Calculated properties

tetragonal Mo2IrNiGe2 (P-4m2, no. 115); r2SCAN+rVV10; atomic volume 14.3 Å3/atom
Pt2Co4Ni3IrAl10 (Cm); MACE-MPA-0 (machine-learned potential); atomic volume 12.6 Å3/atom
tetragonal TaAu4 (I4/mmm, no. 139); PET-OMAD-S (machine-learned potential); atomic volume 17.0 Å3/atom
tetragonal Fe5Co4Pd (P4/m, no. 83); EAM (force field); atomic volume 11.7 Å3/atom